DFT results

Ga<sub>4</sub>AlP<sub>2</sub>N<sub>2</sub>Sb in Imm2, orthorhombic / r2SCAN+SOC (remark: doubtful: it includes the strain energy of another functional's geometry) / E<sub>mix</sub> (ref. Ga<sub>4</sub>AlP<sub>4</sub>Sb and Ga<sub>4</sub>AlN<sub>4</sub>Sb, both Imm2) 71.86 meV/atom
Ga<sub>4</sub>AlP<sub>3</sub>NSb in Cm, monoclinic / r2SCAN+SOC (remark: doubtful: it includes the strain energy of another functional's geometry) / E<sub>mix</sub> (ref. Ga<sub>4</sub>AlP<sub>4</sub>Sb and Ga<sub>4</sub>AlN<sub>4</sub>Sb, both Imm2) 49.48 meV/atom
Ga<sub>4</sub>AlPN<sub>3</sub>Sb in Cm, monoclinic / DFT-HSE06 (remark: doubtful: the cell and its end members may not have kept one structure) / E<sub>mix</sub> (ref. Ga<sub>4</sub>AlP<sub>4</sub>Sb and Ga<sub>4</sub>AlN<sub>4</sub>Sb, both Imm2) 99.09 meV/atom